Computed values

[PET-OMat-S+D3(BJ) (machine-learned potential)] LiInTe2 (R3m), (0001) plane strained biaxially by -1%: energy relative to the unstrained structure = 1.221 meV per atom, average of the two in-plane principal stresses (tension taken as positive) = -0.635 GPa
[HSE06@PBE] Sr2ZnS3 (Pnma): calculated direct gap Eg,dir = 3.488 eV